Computed values

r²SCAN ΔSCF on r²SCAN+rVV10 geometries gives a C atom (bonded to 3 H and Si; one of 6 alike) of intact adsorbed SiMe3(NHSiMe3) on pristine ruthenium (0001) substrate (surface concentration Γ = 0.99 nm⁻²) (remark: not checked against measurements; at best metastable, as a reacted form is lower) an initial-state part of the C 1s shift (relative to C bonded to 3 H and Si in gaseous SiMe3(NHSiMe3), after adding the adsorbate-free surface's work function) of 1.23 eV. r²SCAN with half a core hole gives the mean spectrum of 8 random O atoms in amorphous InGaZnO4 of low density (4.75 g/cm³) (defect-free, quenched sample 2, 1 eV broadening, energy scale calibrated to ZnO's measured peak) (remark: such values missed their lab check; a learned potential made the glass) a photon energy at which the O K-edge absorption cross section first reaches 0.25 Mb of 531.89 eV, an O K-edge XAS centroid (528–548 eV) of 538.79 eV and a X-ray energy at which the O K-edge absorption has its only peak of 537.1 eV. r²SCAN gives zinc blende GaN with Mg on 25% of the cation sites and Nb on 12.5% of the cation sites (stress-free, one quasi-random Ga30Mg12Nb6N48 cell) (remark: not checked against measurements) an a lattice parameter of 4.596 Å. r²SCAN+rVV10 gives a supported Rh_3 cluster on W(110) with a half-monolayer (2×1) adlayer of O in 3-fold hollows (putative ground state, reactive adsorption included) (remark: this method missed its lab check; it reacts with the surface, and a lower structure may well be missing) a binding energy per atom relative to isolated adatoms (positive = bound) of 0.56 eV, a formation energy per atom with respect to bulk metal of 0.10 eV and an E$_{bind}$ per atom, free-atom reference (positive = stable) of 5.69 eV.